DFT results

N on O's site with added H near the interface of amorphous SiO2 on β-Ga2O3(-201), 3.1 Å into the β-Ga2O3 from interface 1
functional: HSE06
remark: one site in one model; a metastable level; the passivant doesn't stay bonded at the defect; this method missed its lab check
charge transition level (CTL) +2/+1 with the β-Ga2O3 VBM set to zero: 1.18 eV
charge transition level (CTL) +1/0 with the β-Ga2O3 VBM set to zero: 1.07 eV

O vacancy near the amorphous Al2O3/β-Ga2O3(-201) interface, 3.7 Å into the amorphous Al2O3 from interface 1, at a site bonded to 3 Al
functional: HISS
remark: one site in one model; a lower structure may be missing; the same calculation in HSE06 missed its lab check
charge transition level (CTL) +2/0 with the β-Ga2O3 VBM set to zero: 5.03 eV